Calculations on Pb4CdS2Te3 [Cm] with HSEsol yield a calculated minimum direct band gap of 1.096 eV.
Calculations on Pb₃O₄ [Pbam] (+1% uniaxial strain along [100]) with PBEsol yield a hole effective mass (harmonic mean over directions) of 0.456 m_e, a strain energy Es of 0.285 meV/atom and a uniaxial stress (+ tensile, − compressive) of 0.531 GPa.
With BEEF-vdW, we obtain for NaAuSe [Cmcm] a formation energy per atom of -0.65 eV per atom.
Calculations on Ru₃Ni₃Ge₂Si₂ [Cm] (+1% biaxial strain in the (010) plane, other dimensions held) with HSE06 yield a density of states N(E) averaged over approximately EF ± 0.2 eV of 0.340 states/eV per atom, a strain energy Es of 3.170 meV/atom and a ⟨σ∥⟩ (tension positive) of 3.685 GPa.
With WC, we obtain for Ta2HfGe3C6 [P3m1] a density of states N(E) averaged over approximately EF ± 0.4 eV of 0.302 states/eV per atom.
Calculations on La2PdZnP2O2 [P-4m2] with MACE-MPA-0 (machine-learned potential) yield a K0 of 87 GPa.
Calculations on rhombohedral S (+2.25% biaxial strain in the (0001) plane, other dimensions held) with r2SCAN+D3(BJ) yield a conduction-band effective mass of 1.03 m_e.
With rev-vdW-DF2, we obtain for Sn₃SeTe₂ [P-3m1] a Poisson's ratio (Voigt–Reuss–Hill average) of 0.241, a polycrystalline longitudinal sound velocity of 3.648 km s⁻¹, an aggregate shear-wave velocity VS of 2.129 km s⁻¹ and a Debye temperature from elastic constants of 224.9 K.